| compound | system | method | remark | lowest-energy spin multiplicity |
|---|---|---|---|---|
| gaseous Ru(C6H6)(C4H6)⁻ | anion of: (benzene)(butadiene)ruthenium | ωB97M-V//ωB97X-D3(BJ) | the ion is at best metastable | 2 |